Calculated properties

- Ti2LaBaO5 (P4/mmm): r²SCAN (remark: the magnetic order is undecided) magnetic moment per atom 0.1 μB/atom
- VCrAlO7 (P-1): r²SCAN calculated density 3.16 g/cc, E_compound − E_competing phases -25 meV atom⁻¹, cohesive energy E_c 5.57 eV atom⁻¹